First-principles data

Q: What does LDA give for RuIr2Co2 (space group P-3m1) (spins parallel)?
A: The cell volume per atom is 12.4 Å^3/atom.

Q: What does vdW-DF2 give for CuAg6 (space group #12) (sheared by +5.4% between the [100] and [010] axes) (remark: doubtful)?
A: The density of states within about 0.2 eV of the Fermi energy is 0.251 states/eV per atom.

Task: estimate the r2SCAN result for Hf2Ni3CuAl2 (space group P3m1) (at 3 GPa).
Answer: density of states within about 0.2 eV of the Fermi energy 0.366 states/eV per atom

Task: estimate the r2SCAN result for Ba2KO6I (space group #148) (-0.8% uniaxial deformation along [11-20]) (remark: doubtful: the cells may differ in a second way, such as a distortion that only some of them made, so their differences needn't come from the stated change).
Answer: theoretical E_g 3.64 eV